Calculated properties

- calcium chloride (CaCl2) (space group Fm-3m): r2SCAN r2SCAN-calculated ε_inf 2.97